Formula; Symmetry; Case; Method; Remark; Result; observed
tetragonal GaGe₂Sb; I4̄2d, #122; bromine at an interstitial site; a hydrogen-like model (on r2SCAN+rVV10's band mass); a hydrogen-like estimate; "defect's donor level, below the conduction-band bottom 0.00 eV; defect's deepest level, from the nearer band edge 0.00 eV"; -
cubic SrRhAs; P2₁3, #198; -; r2SCAN meta-GGA; -; "shear modulus 20 GPa; Young's modulus 56 GPa"; -
Mg4Ti5SiO16; Cm; (110) surface; r2SCAN meta-GGA; -; surface energy 1.15 J/m²; -
tetragonal PrAsO₄(0 0 1); I4₁/a, #88; -; the study of adsorption in HSE06 (starting from r2SCAN's structures); -; adsorption energy of H by HSE06 0.89 eV; -
trigonal PdAuSb₂; P3̄m1, #164; -; r2SCAN meta-GGA; -; formation energy -0.23 eV per atom; -
orthorhombic ZrRhP; Pnma, #62; -; r2SCAN meta-GGA; -; volume 15.3 Å³ per atom; -
orthorhombic YThPd₂; Amm2, #38; -; r2SCAN meta-GGA; -; formation energy -0.86 eV per atom; -
V5Ge3; I4/mcm; (001) surface; r2SCAN+rVV10; -; surface energy 2.10 J/m²; -
tetragonal Tm₁₀S₁₉; P4₂/n, #86; -; r2SCAN+rVV10; -; bulk modulus 98 GPa; -
Ca2RhZn6; P-3m1; (21-30) surface; r2SCAN meta-GGA; -; work function 3.27 eV; -
β-MnO₂; -; -; B3LYP; -; theoretical band gap 2.44 eV; band gap 0.25 eV (pyrolusite)
rock-salt MgS; Fm3̄m, #225; element: S; r2SCAN meta-GGA; -; mean screening shift of S 2p3/2 1.07 eV; -
monoclinic RbAgHfTe₃; P2₁/m, #11; -; HSE06 hybrid DFT; -; theoretical band gap 0.74 eV; -
orthorhombic LaAg₂Bi₂; Cmcm, #63; -; r2SCAN meta-GGA; -; volume 26.4 Å³ per atom; -
tetragonal AgIn₁₆Ga₁₅Sb₃₂; I4̄m2, #119; -; r2SCAN+rVV10; -; magnetic moment 0.00 μB per atom; -
bytízite (Cu₃SbSe₃); -; -; HSE06 with spin-orbit coupling where it matters, at 300 K; -; density-of-states mass of the holes in HSE06 0.66 mₑ; -